compound, space group, functional, result
TaV₅C₃, "C2/m, monoclinic", r²SCAN, Im ε_inter at ħω = 0.5 eV 61; Im ε_inter at ħω = 0.75 eV 40; Im ε_inter at ħω = 1 eV 35; Im ε_inter at ħω = 1.25 eV 32; Im ε_inter at ħω = 1.5 eV 26; Im ε_inter at ħω = 2 eV 21
ScPtCu, Cmcm, r²SCAN, Im ε_inter at ħω = 0.5 eV 102; Im ε_inter at ħω = 0.75 eV 51; Im ε_inter at ħω = 1 eV 40; Im ε_inter at ħω = 1.25 eV 36; Im ε_inter at ħω = 1.5 eV 19; Im ε_inter at ħω = 2 eV 14
SrC, "C2/m, monoclinic", r2SCAN+rVV10, Im ε_inter at ħω = 0.5 eV 18; Im ε_inter at ħω = 0.75 eV 14; Im ε_inter at ħω = 1 eV 5.7; Im ε_inter at ħω = 1.25 eV 3.7; Im ε_inter at ħω = 1.5 eV 3.2; Im ε_inter at ħω = 2 eV 3.1
Ti₅W, "P6̄2m, hexagonal", r²SCAN, Im ε_inter at ħω = 3 eV 17; Im ε_inter at ħω = 5 eV 9.2